Computed values

- α-cristobalite SiO2(101) with 4.9 single silanols per nm², C atom (in a molecule with no bond to the surface; bonded to H, 2 C and Ru; one of 10 alike) of intact adsorbed RuCp2, coverage 0.61 per nm²: HSE06 ΔSCF on r2SCAN+rVV10 geometries (remark: its lab check passed, but had no case like this) core-level C 1s binding energy (from the vacuum level of the adsorbate-free surface, calibrated to one measured line) 290.29 eV
- bare Ru(0001), C atom (bonded to 3 H and Si; one of 3 alike) of intact adsorbed SiMe3(OMe), coverage 0.99 per nm²: PBEsol ΔSCF on r2SCAN+rVV10 geometries (remark: its lab check passed, but had no case like this; the hole is probably overscreened in this small cell; a charge-transfer final state, so the main line may lie higher) core-level C 1s binding energy (from the Fermi level, calibrated to one measured line) 285.01 eV
- HfO2(001) (monoclinic, aminated, 3.8 bridging NH2 + 3.8 bridging OH per nm²), C atom (in C5H7O2; bonded to O and 2 C; one of 2 alike) of reacted acetylacetone (enol) (split into C5H7O2 (on Hf) and H (on N)), coverage 0.95 per nm²: HSE06 ΔSCF on r2SCAN+rVV10 geometries (remark: its lab check passed, but had no case like this; the surface is metastable, as it has a lower form; other products may be lower; less sure, as electrons probably drifted into a level that the hole pulls down) core-level C 1s binding energy (from the vacuum level of the adsorbate-free surface, calibrated to one measured line) 292.12 eV
- bare Mo(110) surface, C atom (in CO; bonded to O, and to 3 Mo of the surface) of the adsorbed product of the step Mo(CO)6 → Mo(CO)5* + CO*, coverage 0.89 per nm²: r2SCAN ΔSCF on r2SCAN+rVV10 geometries (remark: its lab check passed, but had no case like this; the product may have lower forms) core-level C 1s binding energy (from the Fermi level, calibrated to one measured line) 284.48 eV
- Ir(111)-(2×2)-O (θ = 1/4, fcc sites), C atom (bonded to H, C and N, and to Ir of the surface) of intact adsorbed pyrrole, coverage 0.98 per nm²: RPBE ΔSCF on r2SCAN+rVV10 geometries (remark: its lab check passed, but had no case like this; a bond of the surface opens) core-level C 1s binding energy (from the Fermi level, calibrated to one measured line) 285.11 eV
- pristine α-Al2O3(0001), C atom (bonded to H and 2 C; one of 5 alike) of intact adsorbed aniline, coverage 0.73 per nm²: r2SCAN ΔSCF on r2SCAN+rVV10 geometries core-level C 1s binding energy (from the vacuum level of the adsorbate-free surface, calibrated to one measured line) 290.72 eV